optB88-vdW//rev-vdW-DF2 predicts that the reaction cyclo[C(CO)CHCHCHCH]* → cyclo[CCHCHCHCH]* + CO* on Rh(211) (remark: the same calculation in rev-vdW-DF2 missed its lab check) has an activation barrier from the adsorbed reactant of 0.70 eV and an energy of the transition state relative to the gas-phase reactant of -2.90 eV. r2SCAN-D4//ωB97X-D3(BJ) gives electron-attachment-induced NH<sub>2</sub> loss from gas-phase SnH(NH<sub>2</sub>)<sub>3</sub> giving SnH(NH<sub>2</sub>)<sub>2</sub>⁻ (remark: not checked against measurements) a thermochemical threshold energy at 0 K of 1.12 eV. PBEsol on r2SCAN geometries gives a single Ni vacancy in amorphous Ni<sub>50</sub>Zr<sub>50</sub> (arithmetic mean over sites) (remark: not checked against measurements; a learned potential made the glass; only 2 sites gave a value; sites were chosen for an easy hop of the host's atom) a barrier for a neighbouring Ni atom to hop in of 0.41 eV. optB88-vdW//rev-vdW-DF2 gives Al(Me-amd)(CH3) adsorbed on Al/Co-terminated CoAl(110) (Me-amd: N,N'-dimethylacetamidinate) (remark: the same calculation in rev-vdW-DF2 missed its lab check) a formation energy (against Al(s), CH4(g), NH3(g) and H2(g)) of 1.86 eV. ωB97M-V//ωB97X-D3(BJ) predicts that the reaction HfH<sub>2</sub>F(g) + e⁻ → HfH<sub>2</sub>⁻(g) + F(g) (remark: not checked against measurements; a structure keeps a stray imaginary mode) has a thermochemical threshold energy at 0 K of 6.49 eV. PBE0-D3(BJ)//ωB97X-D3(BJ) gives dissociative electron attachment to gas-phase AlCl2(NCO) yielding Cl⁻ and AlCl(NCO) (remark: not checked against measurements) a thermochemical threshold energy at 0 K of 1.37 eV. rev-vdW-DF2//r2SCAN+rVV10 predicts that 3-hexyne adsorbed on Si(100)-(2×1), with one Cl on each dimer atom (adsorbed without dissociation, 0.85/nm²) (remark: not checked against measurements; at best metastable, as a reacted form is lower in r2SCAN+rVV10) has an adsorption energy (negative if bound) of -0.38 eV. harmonic transition-state theory on rev-vdW-DF2 predicts that the reaction Ir(acac)(CO)2* + H* → Ir(CO)2* + Hacac* on Al/Ir-terminated IrAl(110) (Hacac: acetylacetone (enol), acac: acetylacetonate) (remark: this method missed its lab check on barriers; the saddle is only one stage's, and another may be higher; DFT didn't follow the whole path) has a log10 of the forward rate constant in s⁻¹ (200 °C, per site at unit coverages) of -2.1, a log10 of the forward rate constant in s⁻¹ (300 °C, per site at unit coverages) of 0.3, a log10 of the forward rate constant in s⁻¹ (400 °C, per site at unit coverages) of 2.0 and a log10 of the backward rate constant in s⁻¹ (300 °C, per site at unit coverages) of 2.1. HSE gives a H<sub>i</sub>-Zn<sub>In</sub> pair in bixbyite In<sub>2</sub>O<sub>3</sub> (Ia-3) (+1 charge state, spin-1/2, at the In site with 6 O neighbors at an average distance of 2.19 Å, near-C1 symmetry) a net spin on all the H atoms of 0.00 electrons, a net spin on all the In atoms of -0.03 electrons, a net spin on all the O atoms of 1.02 electrons and a net spin on all the Zn atoms of 0.00 electrons. r²SCAN predicts that aluminum at the coincidence-lattice interface of rhodium (111) with the titanium-terminated (111) face of TiN (solute at the most open of the Rh sites, 1.00 nm² of interface per solute, matching 16:13 surface unit cells, rotated 13.9°, TiN at -0.4% and -0.4% strain) (remark: not checked against measurements; an idealized interface, with no sites tried inside the TiN) has a segregation energy from a substitutional site in bulk Rh (negative if bound) of 0.79 eV. PBEsol ΔSCF on r2SCAN+rVV10 geometries gives a Si atom (bonded to 2 H and 2 I) of intact adsorbed SiH2I2 on bare Ir(111) (coverage 0.98 per nm²) (remark: its lab check passed, but had no case like this; at best metastable, as a reacted form is lower) a core-level Si 2p3/2 binding energy (from the Fermi level, calibrated to one measured line) of 100.90 eV. scalar-relativistic r2SCAN gives an isolated neutral B–In atom pair (energies in the center-of-mass system, collision at zero impact parameter, lowest state found) (remark: not checked against measurements) a distance of closest approach (at 1000 eV) of 0.3954 Å and a distance of closest approach (at 3000 eV) of 0.2509 Å. r2SCAN with HSE06 band edges predicts that Mg on Ga's site in alpha-Ga2O3 (R-3c) (remark: this method missed its lab check) has a highest stable charge of 1 e and a lowest stable charge of -1 e. r²SCAN gives Al at Ti's lattice site in an m-HfO<sub>2</sub>(010) stack between TiN(001) electrodes, excess O 3.7 nm⁻² (in the interfacial atomic layer of the electrode at interface 1, 5 N and 1 O nearest neighbours, areal density 9.4×10¹³ cm⁻²) (remark: one site in one model; only its sign was checked against measurements) a shift of the electron barrier (positive if the effective work function rises) of 0.00 eV. DD-r2SCAN gives a V<sub>O</sub>-Ge<sub>Al</sub> pair in alpha-Al<sub>2</sub>O<sub>3</sub> (energetically preferred configuration in each charge state) (remark: the supercell may bias an open shell's anisotropy; not checked against measurements) a lowest principal value of the elastic dipole (positive if it expands the crystal) (charge 0) of 4.7 eV, a middle principal value of the elastic dipole (positive if it expands the crystal) (charge 0) of 8.9 eV and a highest principal value of the elastic dipole (positive if it expands the crystal) (charge 0) of 13.4 eV. r²SCAN predicts that a Zn atom (bonded to 3 O and 1 H; to 4 O without the defect; 1.77 Å from the defect) at an O vacancy holding two H (charge +2; as one H on metal and a hydroxyl; the missing O was bonded to 2 In, 1 Ga and 1 Zn; nearest metals Ga at 1.7 Å, Zn at 2.0 Å, In at 2.6 Å, In at 2.9 Å and Ga at 3.1 Å) in amorphous InGaZnO4 of low density (5.53 g/cm³) (remark: such values missed their lab check; a learned potential made the glass) has a quadrupole coupling C_Q of ⁶⁷Zn of -24.6 MHz and a field-gradient asymmetry η of 0.66.